DFT results

1. α-quartz silica (No. 154), oxygen interstitial neighboring a substitutional germanium impurity at the silicon site, charge -2, C1 symmetry, atom: the defect's O, with 1 Si and 1 Ge as neighbours: r2SCAN meta-GGA Si–O–Ge bond angle 98 °